Formula	Symmetry	Method	Wavelength (dip in reflectance) [nm]	Reflectance (dip in reflectance) [%]
Ir2Zn2Ga	P4/mbm	r2SCAN meta-GGA	530	47